{"formula": "wurtzite CoO(0001) with 5.7 bridging OH per nm² (a model of cobalt's native oxide)", "case": "butanethiol adsorbed, 1.40 nm² cell", "xc": "r2SCAN+rVV10", "remark": "includes a rearrangement of the surface", "d(S_ads–Co_surf), shortest [Å]": 2.34, "d(H_ads–O_surf), shortest [Å]": 2.02, "sum of the Bader net atomic charges over the adsorbed molecule [e]": 0.06}